{"compound": "LaSbSe", "space_group": "P4/nmm", "system": "(001) surface", "method": "r²SCAN", "r2SCAN molecular adsorption energy of H₂ [eV]": -0.11}
{"compound": "CuSi₂P₃", "space_group": "Cc", "method": "HSE", "net spin moment [μB per atom]": 0.0}
{"compound": "Ag₂WTe₄", "space_group": "I4̄2m", "method": "r2SCAN+rVV10", "net spin moment [μB per atom]": 0.0}
{"compound": "Ba₃Ge₂Se₂", "space_group": "P2/c", "method": "r²SCAN", "net spin moment [μB per atom]": 0.0}